DFT results

r²SCAN+rVV10 gives Pt(111) on InTaO4(−111) (wolframite structure) (remark: this method failed a lab check: a work of adhesion's change between two substrates) a contact angle (CA) of 112 °.
r²SCAN+rVV10 predicts that the Ta2C(01−12) (anti-CdI2 structure)–Cr(110) interface has a contact angle (CA) of 73.7 ° and an interfacial distance of 2.01 Å.
r²SCAN+rVV10 gives the TaN(001) (rock salt structure)–Sn(100) interface a contact angle (CA) of 0 ° and an interfacial distance of 2.71 Å.
r²SCAN+rVV10 gives Cu(001) on NbN(001) (rock salt structure) a contact angle (CA) of 85.9 ° and an interfacial distance of 2.33 Å.
r²SCAN+rVV10 predicts that the TiO2(100) (rutile structure)–Cu(111) interface (remark: this method failed a lab check: a work of adhesion's change between two substrates) has a contact angle (CA) of 129 °.